At the HISS level, beta-magnesium silver antimonide shows a density of electronic states g(E) within roughly 0.4 eV on either side of the Fermi level of 0.092 states/eV per atom.
At the AM05 level, Ca3Mg4 (P6_3/m) shows a density of electronic states g(E) within roughly 0.4 eV on either side of the Fermi level of 0.808 states/eV per atom.
At the hybrid DFT (HSE06) level, Y2RuIn3 (P6_3/mmc) shows a density of electronic states g(E) within roughly 0.4 eV on either side of the Fermi level of 0.415 states/eV per atom.
At the BLYP level, Ag2CuIn (C2/m) shows a density of electronic states g(E) within roughly 0.4 eV on either side of the Fermi level of 0.300 states/eV per atom.
At the BEEF-vdW level, Sn substituting for Pd in PdBiSe (P213) (1 in 8) shows a density of electronic states g(E) within roughly 0.4 eV on either side of the Fermi level of 0.353 states/eV per atom.
At the r²SCAN+SOC level, a Sr substitutional on Ca (Sr_{Ca}) in Ba2CaMg3 (P4/mmm) (1 out of 4) shows a density of electronic states g(E) within roughly 0.4 eV on either side of the Fermi level of 0.906 states/eV per atom.
According to r²SCAN+SOC, a Se substitutional on P (Se_{P}) (site 2 of 2) in NaLiFe2P2 (P4mm) (1 out of 8) (remark: doubtful) has a density of electronic states g(E) within roughly 0.4 eV on either side of the Fermi level of 0.429 states/eV per atom.
At the DFT (LDA) level, an As substitutional on Ti (As_{Ti}) in C15 TiCo2 (Fd-3m) (1 out of 8) shows a density of electronic states g(E) within roughly 0.4 eV on either side of the Fermi level of 1.346 states/eV per atom, a net spin magnetisation per cell of 0.002 μ_B and a largest atomic spin magnetic moment of 0.000 μ_B.
According to r²SCAN+SOC, Lu substituting for La (next to 10 Ge and 2 Pt) in La2PtGe3 (Pmm2) (1 in 8) has a density of electronic states g(E) within roughly 0.4 eV on either side of the Fermi level of 0.406 states/eV per atom.
At the DFT (r2SCAN) level, a neutral Ta-site vacancy (V_{Ta}) (14-fold site) in Ta3Ru4Cu (Pmmm) (supercell of 32 atoms) shows a density of electronic states g(E) within roughly 0.4 eV on either side of the Fermi level of 0.490 states/eV per atom.
According to DFT (r2SCAN), VFe4Al3 (P4/mmm) has a density of electronic states g(E) within roughly 0.4 eV on either side of the Fermi level of 0.659 states/eV per atom and a largest atomic spin magnetic moment of 0.999 μ_B.
At the DFT (PBEsol) level, NbV2Ga2 (C2/m) shows a density of electronic states g(E) within roughly 0.4 eV on either side of the Fermi level of 0.680 states/eV per atom.
According to r²SCAN+D3(BJ), a neutral Pt vacancy (site 1 of 5) in Pt5SSe8Te (P3m1) (45-atom cell) has a density of electronic states g(E) within roughly 0.4 eV on either side of the Fermi level of 0.277 states/eV per atom.
According to DFT (PBEsol), a neutral Pt-site vacancy (V_{Pt}) in RhPt2 (I4/mmm) (supercell of 27 atoms) has a density of electronic states g(E) within roughly 0.4 eV on either side of the Fermi level of 1.527 states/eV per atom.
At the HSEsol level, neutral As on the Pd site (As_{Pd}) in ZrPdAs (P31m) (supercell of 27 atoms) shows a density of electronic states g(E) within roughly 0.4 eV on either side of the Fermi level of 0.377 states/eV per atom.
At the HSEsol level, an In substitutional on Zn (In_{Zn}) in Ni4Cu3Zn (I4/mmm) (1 out of 4) shows a density of electronic states g(E) within roughly 0.4 eV on either side of the Fermi level of 0.327 states/eV per atom.
At the r²SCAN+rVV10 level, neutral Ni on the Al site (Ni_{Al}) (next to 3 Ni) in NiAgAl3 (R3m) (supercell of 35 atoms) shows a density of electronic states g(E) within roughly 0.4 eV on either side of the Fermi level of 0.503 states/eV per atom.
According to DFT (PBEsol), a Li substitutional on Fe (Li_{Fe}) in L12 Fe3Ga (1 out of 24) has a density of electronic states g(E) within roughly 0.4 eV on either side of the Fermi level of 0.671 states/eV per atom, a spin polarization P close to the Fermi level of -23.51 %, a net spin magnetisation per cell of 52.01 μ_B and a largest atomic spin magnetic moment of 2.363 μ_B.
According to DFT (r2SCAN), an In substitutional on Sn (In_{Sn}) in Ti4CoSn (P4/mcc) (1 out of 4) has a density of electronic states g(E) within roughly 0.4 eV on either side of the Fermi level of 1.223 states/eV per atom.
At the hybrid DFT (HSE06) level, CrAl2 (I4_1/amd) shows a density of electronic states g(E) within roughly 0.4 eV on either side of the Fermi level of 0.360 states/eV per atom, a spin polarization P close to the Fermi level of -23.32 % and a largest atomic spin magnetic moment of 3.455 μ_B.
At the optB88-vdW level, a Mo substitutional on Mn (Mo_{Mn}) in full-Heusler Co2MnGa (1 out of 8) shows a density of electronic states g(E) within roughly 0.4 eV on either side of the Fermi level of 0.591 states/eV per atom, a spin polarization P close to the Fermi level of 62.76 %, a net spin magnetisation per cell of 31.25 μ_B and a largest atomic spin magnetic moment of 2.792 μ_B.
According to DFT (r2SCAN), CaAuZn2Ga (Fmm2) has a density of electronic states g(E) within roughly 0.4 eV on either side of the Fermi level of 0.422 states/eV per atom, a Voigt–Reuss–Hill shear modulus of 19.86 GPa, a Young's modulus (Voigt–Reuss–Hill average) of 54.64 GPa, a Poisson's ratio ν_H in the Hill approximation of 0.376, a v_L (polycrystal) of 3.655 km/s and a v_t (polycrystal) of 1.630 km/s.
At the r²SCAN+rVV10 level, a S substitutional on Te (S_{Te}) (site 4 of 4) in Sn4AsTe7 (P-3m1) (1 out of 21) shows a density of electronic states g(E) within roughly 0.4 eV on either side of the Fermi level of 0.415 states/eV per atom.
According to BEEF-vdW, Ni7Ag2 (P-31m) has a density of electronic states g(E) within roughly 0.4 eV on either side of the Fermi level of 1.453 states/eV per atom, a spin polarization P close to the Fermi level of -66.66 % and a largest atomic spin magnetic moment of 0.618 μ_B.